First-principles data

crystal & space group & case & functional & result \\
\hline
Ta$_4$NbRe$_3$ & P4/mmm & - & phonons alone in PBEsol, at 300 K, with spin-orbit coupling & intrinsic (phonon-limited) resistivity ρ$_e$-ph at T = 300 K with spin-orbit coupling (SOC) 5.32 μΩ-cm; electron mean free path λ at 300 K (with SOC) 27.9 nm \\
Rh$_6$Sn$_5$Bi & P$\bar{6}$ & (0001) face, alternate slab termination & DFT (r2SCAN) & γ$_{surf}$ 1.03 J/m2 \\
Fe3Ni & P4/mmm & - & DFT (r2SCAN) & maximum on-site magnetic moment 3.02 Bohr magnetons; volume magnetization μ$_{0M}$ 2.33 T; absolute value of the spin polarization at E$_F$ 64 %; FM stabilisation energy against the most favourable competing order 53 meV per magnetic atom \\
BaCu2Ga2 & I4/mmm & (105) surface & DFT (r2SCAN) & γ$_{surf}$ 0.75 J/m2 \\
Be7SiN6 & C222 & - & DFT (r2SCAN) & atomic volume 7.1 Å3/atom \\
Ba2HfTiO6 & Fm-3m & - & hybrid DFT (HSE06) & formation energy per atom -3.34 eV per atom \\
PtAu$_4$ & I4/m & - & DFT (r2SCAN) & 300 K resistivity of 8-nm-wide square nanowires calculated with the r²SCAN functional 16.2 μΩ-cm \\
LiCuSe & F$\bar{4}$3m & (1 1 1) face & DFT (r2SCAN) & γ$_{surf}$ 0.33 J/m2 \\